Simulation summary

RPA predicts that cubic Laves phase HfV2 (on the r2SCAN structure) has a ΔEf of 0.12 eV atom⁻¹. RPBE gives rock-salt VO a ΔEf of -1.53 eV atom⁻¹. When VO (Fm-3m) is measured, the formation enthalpy is -418 kJ/mol, or -2.166 eV/atom (298 K). r2SCAN+D4 gives monoclinic RbAuI3 (space group C2/m) a ΔEf of -0.77 eV atom⁻¹. LDA predicts that TaFe2 (space group P63/mmc) has a ΔEf of -0.24 eV atom⁻¹. In experiments on it, the formation enthalpy is -57.8 kJ/mol. RPBE gives hexagonal GdAgGe (space group P-62m) a ΔEf of -0.62 eV atom⁻¹. OFR2 predicts that cubic Tl3VS4 (space group I-43m) has a ΔEf of -0.67 eV atom⁻¹. LDA gives monoclinic Nb3Se5Cl7 (space group P21/m) a ΔEf of -1.15 eV atom⁻¹. r2SCAN+D4 gives pyrophanite (MnTiO3) (space group R-3) a ΔEf of -2.89 eV atom⁻¹. Experimentally, it has a formation enthalpy of -1358.6 kJ/mol (pyrophanite, 298.15 K).